First-principles data

1. rhombohedral ordered Cd₀.₆Hg₀.₄S₀.₆Se₀.₄ [R3m]: Stillinger-Weber (force field) polycrystalline shear modulus in the Voigt-Reuss-Hill approximation 30.55 GPa, Hill Young's modulus E_H 78.00 GPa, elastic stiffness c11 101.2 GPa, elastic stiffness c12 36.65 GPa, elastic stiffness c13 35.08 GPa, elastic stiffness c33 107.1 GPa
2. K4NiP2S8 [P-1]: MACE-MPA-0+D3(BJ) (machine-learned potential) polycrystalline shear modulus in the Voigt-Reuss-Hill approximation 7.90 GPa, Hill Young's modulus E_H 20.93 GPa, Voigt-Reuss-Hill Poisson ratio ν_VRH 0.325, v_L (polycrystal) 3.559 km/s, transverse sound velocity v_t of the polycrystalline aggregate 1.814 km/s, Debye characteristic temperature from elastic data 208.1 K